Simulation summary

formula & symmetry & case & functional & result \\
\hline
WSi$_{2}$N$_{4}$ & R3m & - & r²SCAN+rVV10 & ΔE$_{f}$ -1.14 eV per atom \\
chalcopyrite CuInS2 & I-42d & (110) surface & RPBE & energy of adsorption of NH$_{3}$ (GGA-RPBE) -0.79 eV \\